Simulation summary

Within r²SCAN+U, orthorhombic Ca2Ti5O9 (Pmm2) is found to have a formation enthalpy of -3.04 eV/atom. cubic FeCoAlB (F-43m) was studied in DFT-r2SCAN, where its formation enthalpy equals 0.10 eV/atom. tetragonal Cs2NaTaTe4 (I-42m) was studied in r²SCAN+rVV10, where its formation enthalpy equals -0.92 eV/atom. Within DFT-r2SCAN, Y6Al2N (Fm-3m) is found to have a formation enthalpy of -0.62 eV/atom. IrPt8Zn2Al (P4/mmm) was studied in DFT-r2SCAN, where its formation enthalpy equals -0.44 eV/atom. Hf11MoN16 (P-4) was studied in r²SCANh, where its formation enthalpy equals -1.62 eV/atom. Co2MoO4(TeO3) (R3) was studied in r²SCAN+U+rVV10, where its formation enthalpy equals -1.48 eV/atom. tetragonal CoMn2O6 (P4_2/mnm) was studied in r²SCAN+U, where its formation enthalpy equals -1.50 eV/atom. Hf5Sn7O24 (Pmmm) was studied in r²SCAN+rVV10, where its formation enthalpy equals -2.72 eV/atom. monoclinic Sc2Mg13Si (P2_1/m) was studied in DFT-r2SCAN, where its formation enthalpy equals -0.09 eV/atom. Within r²SCAN+U+rVV10, Cu3Si4O10(OH)2 (P-1) is found to have a formation enthalpy of -2.14 eV/atom. trigonal Ga5AlSb5As (P3m1) was studied in r²SCAN+rVV10, where its formation enthalpy equals -0.24 eV/atom.